First-principles data

With PBEsol, we obtain for Lu-substituted Al0.75Sc0.25N in the rocksalt structure (Lu cation-site fraction 4.17%) (0 GPa, Al34Sc12Lu2N48 quasirandom supercell, single configuration) (remark: the same calculation in r2SCAN+rVV10 missed its lab check) an energy above the wurtzite phase of 88.5 meV per formula unit.
With r2SCAN, we obtain for Gd-doped layered hexagonal Al0.75Sc0.25N (4.17% of cation sites, layers held flat) (0 GPa, Al34Sc12Gd2N48 quasirandom supercell, single configuration) (remark: not checked against measurements) an energy above the wurtzite phase of 152.2 meV per formula unit.
Calculations on La-doped zinc-blende Al0.67Sc0.33N (12.5% of cations replaced) (0 GPa, Al26Sc16La6N48 quasirandom supercell, single configuration) with r²SCAN+rVV10 (remark: not checked against measurements) yield an energy above the wurtzite phase of 120.8 meV per formula unit.
With HSE06 on r²SCAN+rVV10 geometries, we obtain for NaCl-type GaN with zinc substituting for 18.8% of the cations and charge-balancing vacancies at 6.25% of the nitrogen positions (0 GPa, Ga39Zn9N45 quasirandom supercell, single configuration) (remark: the same calculation in r2SCAN+rVV10 missed its lab check) an energy above the wurtzite phase of 702.3 meV per formula unit.